Computed values

InScN2 (Cm) / PBEsol (remark: doubtful) / mean electron effective mass: 0.32 electron masses